{"formula": "oxygen vacancy near the a-HfO₂/a-In₂O₃ interface", "case": "3.0 Å into the amorphous HfO2 from interface 2, at a site bonded to 3 Hf", "xc": "r2SCAN", "remark": "one site in one model; shallow levels aren't counted; a lower structure may be missing", "stable defect charge from VBM to CBM of amorphous In₂O₃ [e]": 2}